r²SCAN + harmonic transition-state theory predicts that a near-interface Ge dangling-bond defect backed by one Ge and two Si at SiO2 on relaxed Si0.75Ge0.25(001) (1.4 Å into the Si0.75Ge0.25 from interface 1, total charge +1, reaction: Ge-H + H in a bond of the channel → bare Ge + H2) (remark: one path at one site in one model; the reactants have a lower arrangement; only H's modes are counted; no tunnelling; the same calculation in HSE06 missed its lab check) has a forward kinetic isotope effect, k_H/k_D, at 125 °C of 2.5 and a forward kinetic isotope effect, k_H/k_D, at 400 °C of 1.8.